crystal	space group	case	method	remark	result	lab value
tetragonal Ag6Cr2O8BrCl	P4mm, No. 99	uniaxially strained by -2% along [100]	LDA	-	calculated smallest valence-to-conduction band gap at the same k-point 1.104 eV	-
B2 CsCl	-	(111) biaxial strain, ε_∥ = +1.5%, ε_⊥ = 0	PBE	-	static dielectric constant ε_0 11.8	unstrained CsCl (Pm-3m): static permittivity 7.2 (table mostly at 300 K)
hexagonal TiSiO4	P6_3mc, No. 186	-	MACE-MPA-0+D3(BJ) (machine-learned potential)	-	average volume per atom 20.7 Å³/atom	-
rhombohedral ScIn2GaO6	R3, No. 146	-	LDA	-	ΔH_f -2.47 eV/atom	-
orthorhombic Co5Pd	Amm2, No. 38	+3% isotropic strain within the (001) plane	PBEsol	-	magnetic moment per atom 1.47 Bohr magnetons per atom	-
Co4NiSi10	Immm	at 2 GPa	r2SCAN	-	average volume per atom 12.4 Å³/atom	-
trigonal ordered GaSe0.125S0.875	P3m1, No. 156	2 GPa	PET-OMAD-S+D3(BJ) (machine-learned potential)	-	average volume per atom 19.7 Å³/atom	-
orthorhombic MnCoPtPd	Pmm2, No. 25	uniaxially strained by -1.5% along [100]	PET-OMat-S (machine-learned potential)	-	strain-induced change in total energy 2.007 meV atom⁻¹; stress along the uniaxial loading direction (positive for tension) -3.075 GPa	-
ScTaPt2Ga2	Pmc21	-	MACE-MPA-0 (machine-learned potential)	-	ΔH_f -0.76 eV/atom	-
tetragonal TaMoC2	P4/mmm, No. 123	-	r2SCAN	-	elastic-constant Debye temperature T_D 618.3 K	-
monoclinic Cd3ZnSSe3	Pm, No. 6	+1.6% isotropic strain within the (001) plane	PET-OMat-S (machine-learned potential)	-	strain-induced change in total energy 3.252 meV atom⁻¹; mean in-plane normal stress in the tension-positive convention 1.189 GPa	-
rhombohedral CoAg2Cu2	R3m, No. 160	-	EAM (force field)	-	G_VRH 36.85 GPa; isotropic Young's modulus in the Voigt–Reuss–Hill (VRH) scheme 100.8 GPa; C11 189.2 GPa; C12 99.09 GPa; C13 89.00 GPa; C33 206.4 GPa	-
trigonal W2Mo2S5Se3	P3m1, No. 156	+3.6% isotropic strain within the (0001) plane	PET-MAD-S 1.6+D3(BJ) (machine-learned potential)	without LO-TO splitting	highest phonon wavenumber at q = 0 (without LO–TO splitting) 415 cm⁻¹	-
tetragonal Zn3SeTe2	I-4m2, No. 119	uniaxially strained by -1.2% along [001]	mBJ	-	electron effective mass m* 0.18 m_0	-
monoclinic NaGeI3	P2_1/m, No. 11	-	PET-OMat-S (machine-learned potential)	-	bulk modulus B 4 GPa	-
monoclinic Zn2VAsO7	Cm, No. 8	-	PET-OMat-S (machine-learned potential)	-	average volume per atom 12.6 Å³/atom	-